{"compound": "ZrCo6Ge6", "space_group": "P6/mmm", "method": "SevenNet-l3i5 (machine-learned potential)", "ΔHf [eV atom⁻¹]": -0.36}
{"compound": "Bi3SbTe6", "space_group": "Pm", "system": "sheet, 1 layer", "method": "r2SCAN+D3(BJ)", "ionization energy [eV]": 5.41}
{"compound": "zinc-blende SiGe", "space_group": "F-43m", "system": "(110) surface, 3.9 Å film, hydrogen-capped", "method": "DFT-PBEsol", "EA [eV]": 2.87}
{"compound": "hexagonal molybdenum diboride", "space_group": "P6_3/mmc", "system": "N(B) (site 2 of 3), 1 out of 32", "method": "DFT-PBE", "lattice parameter a [Å]": 3.002, "cell parameter along the c axis [Å]": 14.13, "average distance from the impurity site to the 3 nearest atoms [Å]": 1.649, "relative change in mean atomic volume [%]": -0.074}
{"compound": "TiNb", "space_group": "Cmmm", "system": "(100) surface, 6.5 Å film", "method": "revPBE+SOC", "E_vac − EF [eV]": 3.36}
{"compound": "YSeH", "space_group": "P-6m2", "system": "neutral Y vacancy, 24-atom cell", "method": "DFT-HSE06", "calculated largest spacing between adjacent energy levels near the Fermi level [eV]": 2.048, "calculated energy separation between the highest filled and lowest empty states [eV]": 0.000}
{"compound": "(101)-oriented tetragonal YCo2B2 surface", "space_group": "I4/mmm", "system": "10.0 Å slab", "method": "DFT-r2SCAN", "E_vac − EF [eV]": 4.84}
{"compound": "Ti2CGe MAX phase", "space_group": "P63/mmc", "system": "V substituting for Ti, 1 in 16", "method": "PET-OMat-S (machine-learned potential)", "ΔE_sub [eV]": 0.68}
{"compound": "Bi2Sb2Se3TeS2", "space_group": "Pm", "system": "sheet, 2 layers", "method": "DFT (LDA)", "remark": "doubtful", "ionization energy [eV]": 5.69}
{"compound": "sudovikovite (platinum(IV) selenide)", "system": "freestanding sheet, 4-layer", "method": "DFT-r2SCAN", "remark": "doubtful", "E_vac − EF [eV]": 4.90}
{"compound": "(001)-oriented rocksalt lead(II) selenide surface", "space_group": "Fm-3m", "system": "9.3 Å slab", "method": "revPBE", "EA [eV]": 3.49, "lab value": "PbSe (Fm-3m): electron affinity = 4.2 eV"}
{"compound": "Pd2Au3Ag", "space_group": "C2/m", "system": "(100) surface, 6.9 Å film", "method": "DFT-r2SCAN", "mean distance to the closest neighbouring atom [Å]": 2.820, "separation of the film's two opposite outermost atomic planes [Å]": 4.803, "shortest interatomic distance d_min [Å]": 2.783}